DFT results

## Ca2Zn16Al (R3m), (10-11) surface
r2SCAN meta-GGA results
r2SCAN E_ads(N₂, molecular): -0.28 eV

## EuIn₂ (P6₃/mmc), (0001) surface
r2SCAN meta-GGA results
r2SCAN E_ads(N₂, molecular): -0.59 eV